Computed values

[HSE06 + spin-orbit coupling] Lu₂MoO₆ (C2/c, no. 15), p-type carriers: absolute Seebeck coefficient S(T = 900 K) at doping level N = 1e+18 cm⁻³ = 707 μV K⁻¹, absolute Seebeck coefficient S(T = 900 K) at doping level N = 1e+19 cm⁻³ = 508 μV K⁻¹, absolute Seebeck coefficient S(T = 900 K) at doping level N = 1e+20 cm⁻³ = 309 μV K⁻¹, absolute Seebeck coefficient S(T = 900 K) at doping level N = 1e+21 cm⁻³ = 105 μV K⁻¹
[r2SCAN + spin-orbit coupling] KPb₂Br₅ (I4/mcm, no. 140), p-type carriers: absolute Seebeck coefficient S(T = 900 K) at doping level N = 1e+18 cm⁻³ = 792 μV K⁻¹, absolute Seebeck coefficient S(T = 900 K) at doping level N = 1e+19 cm⁻³ = 593 μV K⁻¹, absolute Seebeck coefficient S(T = 900 K) at doping level N = 1e+20 cm⁻³ = 394 μV K⁻¹, absolute Seebeck coefficient S(T = 900 K) at doping level N = 1e+21 cm⁻³ = 192 μV K⁻¹
[HSE06 + spin-orbit coupling] Y₂Si₃O₃N₄ (P4̄2₁m, no. 113), p-type carriers: absolute Seebeck coefficient S(T = 900 K) at doping level N = 1e+18 cm⁻³ = 717 μV K⁻¹, absolute Seebeck coefficient S(T = 900 K) at doping level N = 1e+19 cm⁻³ = 519 μV K⁻¹, absolute Seebeck coefficient S(T = 900 K) at doping level N = 1e+20 cm⁻³ = 323 μV K⁻¹, absolute Seebeck coefficient S(T = 900 K) at doping level N = 1e+21 cm⁻³ = 142 μV K⁻¹
[r2SCAN + spin-orbit coupling] inverse spinel MgGa2O4 (Imma), electrons: absolute Seebeck coefficient S(T = 900 K) at doping level N = 1e+18 cm⁻³ = -477 μV K⁻¹, absolute Seebeck coefficient S(T = 900 K) at doping level N = 1e+19 cm⁻³ = -282 μV K⁻¹, absolute Seebeck coefficient S(T = 900 K) at doping level N = 1e+20 cm⁻³ = -114 μV K⁻¹
[HSE06 + spin-orbit coupling] ordered GeSe₁.₅S₀.₅ (Cm, no. 8), p-type carriers: absolute Seebeck coefficient S(T = 900 K) at doping level N = 1e+18 cm⁻³ = 766 μV K⁻¹, absolute Seebeck coefficient S(T = 900 K) at doping level N = 1e+19 cm⁻³ = 568 μV K⁻¹, absolute Seebeck coefficient S(T = 900 K) at doping level N = 1e+20 cm⁻³ = 371 μV K⁻¹, absolute Seebeck coefficient S(T = 900 K) at doping level N = 1e+21 cm⁻³ = 181 μV K⁻¹
[HSE06 + spin-orbit coupling] AuSiP (R3m, no. 160), conduction electrons: absolute Seebeck coefficient S(T = 900 K) at doping level N = 1e+18 cm⁻³ = -555 μV K⁻¹, absolute Seebeck coefficient S(T = 900 K) at doping level N = 1e+19 cm⁻³ = -361 μV K⁻¹, absolute Seebeck coefficient S(T = 900 K) at doping level N = 1e+20 cm⁻³ = -182 μV K⁻¹
[r2SCAN + spin-orbit coupling] Ba₂YAuO₆ (Fm3̄m, no. 225), conduction electrons: absolute Seebeck coefficient S(T = 900 K) at doping level N = 1e+18 cm⁻³ = -770 μV K⁻¹, absolute Seebeck coefficient S(T = 900 K) at doping level N = 1e+19 cm⁻³ = -572 μV K⁻¹, absolute Seebeck coefficient S(T = 900 K) at doping level N = 1e+20 cm⁻³ = -374 μV K⁻¹, absolute Seebeck coefficient S(T = 900 K) at doping level N = 1e+21 cm⁻³ = -183 μV K⁻¹
[HSE06 + spin-orbit coupling] ordered Mg₀.₂₅Cd₀.₇₅S (P4̄3m, no. 215), p-type carriers: absolute Seebeck coefficient S(T = 900 K) at doping level N = 1e+18 cm⁻³ = 770 μV K⁻¹, absolute Seebeck coefficient S(T = 900 K) at doping level N = 1e+19 cm⁻³ = 572 μV K⁻¹, absolute Seebeck coefficient S(T = 900 K) at doping level N = 1e+20 cm⁻³ = 375 μV K⁻¹, absolute Seebeck coefficient S(T = 900 K) at doping level N = 1e+21 cm⁻³ = 187 μV K⁻¹
[r2SCAN + spin-orbit coupling] YZnF5 (C2/c), holes: absolute Seebeck coefficient S(T = 900 K) at doping level N = 1e+18 cm⁻³ = 767 μV K⁻¹, absolute Seebeck coefficient S(T = 900 K) at doping level N = 1e+19 cm⁻³ = 568 μV K⁻¹, absolute Seebeck coefficient S(T = 900 K) at doping level N = 1e+20 cm⁻³ = 370 μV K⁻¹, absolute Seebeck coefficient S(T = 900 K) at doping level N = 1e+21 cm⁻³ = 170 μV K⁻¹
[r2SCAN + spin-orbit coupling] YSiTe3 (P-31m), electrons (remark: The undoped crystal's own electrons and holes change the coefficient by 10 μV/K or more up to 10¹⁸ per cm³ at 900 K, and the second set's often at heavier doping and lower temperature too. Those values hang on the gap, and on giving electrons and holes the same relaxation time. r2SCAN usually makes a gap too narrow. HSE06 gives these bands a gap of 1.21 eV): absolute Seebeck coefficient S(T = 900 K) at doping level N = 1e+18 cm⁻³ = -442 μV K⁻¹, absolute Seebeck coefficient S(T = 900 K) at doping level N = 1e+19 cm⁻³ = -450 μV K⁻¹, absolute Seebeck coefficient S(T = 900 K) at doping level N = 1e+20 cm⁻³ = -260 μV K⁻¹, absolute Seebeck coefficient S(T = 900 K) at doping level N = 1e+21 cm⁻³ = -88 μV K⁻¹
[HSE06 + spin-orbit coupling] Cs₂PdI₂Br₄ (I4/mmm, no. 139), p-type carriers: absolute Seebeck coefficient S(T = 900 K) at doping level N = 1e+18 cm⁻³ = 359 μV K⁻¹, absolute Seebeck coefficient S(T = 900 K) at doping level N = 1e+19 cm⁻³ = 514 μV K⁻¹, absolute Seebeck coefficient S(T = 900 K) at doping level N = 1e+20 cm⁻³ = 324 μV K⁻¹, absolute Seebeck coefficient S(T = 900 K) at doping level N = 1e+21 cm⁻³ = 147 μV K⁻¹
[HSE06 + spin-orbit coupling] K₄PbF₆ (R3̄c, no. 167), conduction electrons (remark: The electrons are so heavy that they may hop rather than move in bands, which the calculation assumes): absolute Seebeck coefficient S(T = 900 K) at doping level N = 1e+18 cm⁻³ = -807 μV K⁻¹, absolute Seebeck coefficient S(T = 900 K) at doping level N = 1e+19 cm⁻³ = -609 μV K⁻¹, absolute Seebeck coefficient S(T = 900 K) at doping level N = 1e+20 cm⁻³ = -410 μV K⁻¹, absolute Seebeck coefficient S(T = 900 K) at doping level N = 1e+21 cm⁻³ = -204 μV K⁻¹